Calculated properties

Compound  Symmetry  Case  Functional  Remark  Result
La$_5$Ag$_4$Al  #123  (110) surface plane, 10.6-Å-thick slab  DFT (PBEsol)  -  surface energy 0.9 J m-2
In$_2$Se  #164  (0001) surface plane, 11.1-Å-thick slab  rMS-RPBEl  doubtful: it includes the strain energy of another functional's geometry  surface energy 0.2 J m-2
Hf2Ti2GeSi7  C2  Al substituting for Ge, 1 in 4  HISS  -  N(E) within ~0.4 eV of E$_F$ 0.264 states/eV per atom
Co$_2$WSi$_3$  #115  V$_\text{W}^{×}$ defect, 24-atom simulation cell, with respect to the elemental phases  MACE-MPA-0 (machine-learned potential)  -  formation enthalpy 0.6 eV